Computed values

SrPb5Te6 in C2/m, -3% biaxial strain in the (001) plane by MACE-MPA-0 (machine-learned potential) -> volume 34.9 Å³/atom
LaZn2GeO in Cmcm by r²SCAN -> volume 17.1 Å³/atom